DFT results

formula & case & method & remark & result \\
\hline
amorphous InGaZnO$_4$ generated with a cooling rate of 270 K/ps & O atom (bonded to 1 In, 1 Ga and 2 Zn; 3.10 Å from the defect) at an O vacancy (charge 0; the missing O was bonded to 2 In and 2 Zn; nearest metals In at 1.4 Å, Zn at 2.0 Å, Zn at 2.0 Å, Zn at 3.3 Å and Ga at 3.3 Å) & LAK on r2SCAN geometries & such values missed their lab check; a learned potential made the glass; the structure isn't a minimum in HSE06; includes a lasting rearrangement of the glass & C_Q(¹⁷O) -1.98 MHz \\
amorphous-phase Ga$_2$O$_3$ & O atom (bonded to 3 Ga at 1.82 to 2.07 Å), non-defective cell, melt-quench realization 4 & r²SCAN & such values missed their lab check; a learned potential made the glass & C_Q(¹⁷O) 4.80 MHz; asymmetry parameter of the nuclear quadrupole interaction 0.45 \\
amorphous indium gallium zinc oxide with an atomic ratio of In:Ga:Zn = 1:2:1 & O atom (bonded to 2 Ga and 1 Zn; 2.74 Å from the defect) at an O vacancy (charge +2; the missing O was bonded to 1 In and 2 Ga; nearest metals Ga at 2.1 Å, In at 2.4 Å, Ga at 2.5 Å, Ga at 3.2 Å and Ga at 3.4 Å) & LAK on r2SCAN geometries & such values missed their lab check; a learned potential made the glass & C_Q(¹⁷O) 5.31 MHz \\
amorphous indium gallium zinc oxide with an atomic ratio of In:Ga:Zn = 2:1:2 & O atom (bonded to 1 Ga and 3 Zn; 3.26 Å from the defect) at an O vacancy (charge 0; the missing O was bonded to 1 In, 1 Ga and 1 Zn; nearest metals Ga at 1.6 Å, Zn at 1.6 Å, In at 2.0 Å, In at 3.5 Å and Ga at 3.6 Å) & LAK on r2SCAN geometries & such values missed their lab check; a learned potential made the glass; the sign means little, as η is near 1 & C_Q(¹⁷O) 1.12 MHz \\
amorphous indium gallium zinc oxide with an atomic ratio of In:Ga:Zn = 4:2:3 & O atom (bonded to 3 In and 1 Zn; to 2 In and 1 Zn without the defect; 3.58 Å from the defect) at an O vacancy (charge 0; the missing O was bonded to 3 In and 1 Zn; nearest metals Zn at 1.8 Å, In at 2.1 Å, In at 2.6 Å, In at 2.7 Å and Ga at 3.1 Å) & LAK on r2SCAN geometries & such values missed their lab check; a learned potential made the glass & C_Q(¹⁷O) -2.03 MHz \\
amorphous indium gallium zinc oxide with an atomic ratio of In:Ga:Zn = 1:1:2 & O atom (bonded to 2 Ga and 2 Zn at 1.84 to 2.44 Å), non-defective cell, melt-quench realization 5 & r2SCAN with semicore states & such values missed their lab check; a learned potential made the glass & C_Q(¹⁷O) 2.99 MHz \\
amorphous indium gallium zinc oxide with an atomic ratio of In:Ga:Zn = 1:3:2 & O atom (bonded to 2 Ga and 1 Zn; 2.74 Å from the defect) at an O vacancy (charge 0; the missing O was bonded to 1 In and 3 Ga; nearest metals Ga at 1.4 Å, Ga at 1.5 Å, Ga at 2.4 Å, In at 2.4 Å and Ga at 3.2 Å) & LAK on r2SCAN geometries & such values missed their lab check; a learned potential made the glass & C_Q(¹⁷O) -5.55 MHz \\
amorphous In-Ga-Zn oxide (In:Ga:Zn = 2:2:1) & O atom (bonded to 1 Ga and 2 Zn; 3.37 Å from the defect) at interstitial H (charge -1; as H on metal; nearest metals Ga at 1.7 Å, Zn at 1.8 Å, Zn at 2.7 Å, Ga at 3.0 Å and Ga at 3.1 Å) & r²SCAN & such values missed their lab check; a learned potential made the glass; usually not the lowest form at this charge & C_Q(¹⁷O) 3.36 MHz; asymmetry parameter of the nuclear quadrupole interaction 0.31 \\
amorphous indium gallium zinc oxide with an atomic ratio of In:Ga:Zn = 2:3:1 & O atom (bonded to 2 Ga and 1 Zn; to 3 Ga without the defect; 3.20 Å from the defect) at an O vacancy holding one H (charge -1; as H on metal; the missing O was bonded to 1 In, 2 Ga and 1 Zn; nearest metals Zn at 1.5 Å, Ga at 1.8 Å, Ga at 2.1 Å, Zn at 2.6 Å and In at 3.6 Å) & LAK on r2SCAN geometries & such values missed their lab check; a learned potential made the glass; metals trap two of the electrons, and in HSE06 such forms are almost never as stable as charge +1; the sign means little, as η is near 1 & C_Q(¹⁷O) 4.34 MHz \\
amorphous indium gallium zinc oxide with an atomic ratio of In:Ga:Zn = 2:1:1 & O atom (bonded to 2 In, 1 Ga and 1 Zn; 2.81 Å from the defect) at interstitial H (charge +1; as a hydroxyl; nearest metals In at 2.6 Å, Ga at 2.6 Å, In at 2.6 Å, Ga at 2.6 Å and In at 2.9 Å) & HSE06 on r2SCAN geometries & such values missed their lab check; a learned potential made the glass; includes a lasting rearrangement of the glass & C_Q(¹⁷O) -1.79 MHz \\
amorphous indium gallium zinc oxide with an atomic ratio of In:Ga:Zn = 3:1:2 & O atom (bonded to 2 In and 2 Zn; 3.56 Å from the defect) at an O vacancy holding two H (charge +2; as one H on metal and a hydroxyl; the missing O was bonded to 4 In; nearest metals In at 2.0 Å, In at 2.2 Å, In at 2.3 Å, In at 2.5 Å and Ga at 3.5 Å) & HSE06 on r2SCAN geometries & such values missed their lab check; a learned potential made the glass; includes a lasting rearrangement of the glass & C_Q(¹⁷O) 2.15 MHz \\
amorphous indium gallium zinc oxide with an atomic ratio of In:Ga:Zn = 1:1:4 & O atom (bonded to 2 In and 2 Zn; 3.29 Å from the defect) at an O vacancy holding one H (charge -1; as H on metal; the missing O was bonded to 1 In and 3 Zn; nearest metals Ga at 1.5 Å, In at 1.8 Å, Zn at 2.5 Å, Zn at 2.6 Å and Zn at 3.3 Å) & r²SCAN & such values missed their lab check; a learned potential made the glass; metals trap two of the electrons, and in HSE06 such forms are almost never as stable as charge +1 & C_Q(¹⁷O) -2.17 MHz; asymmetry parameter of the nuclear quadrupole interaction 0.59 \\
amorphous indium gallium oxide with an atomic In:Ga ratio of 1:1 & O atom (bonded to 1 In and 2 Ga at 1.86 to 2.09 Å), non-defective cell, melt-quench realization 3 & HSE06 on r2SCAN geometries & such values missed their lab check; a learned potential made the glass; the sign means little, as η is near 1 & C_Q(¹⁷O) -4.07 MHz \\
amorphous indium gallium zinc oxide with an atomic ratio of In:Ga:Zn = 3:2:1 & O atom (bonded to 2 In and 1 Zn; 3.56 Å from the defect) at an O vacancy (charge +2; the missing O was bonded to 4 In; nearest metals In at 2.4 Å, In at 2.6 Å, In at 2.6 Å, In at 2.7 Å and Ga at 3.8 Å) & HSE06 on r2SCAN geometries & such values missed their lab check; a learned potential made the glass & C_Q(¹⁷O) 5.12 MHz \\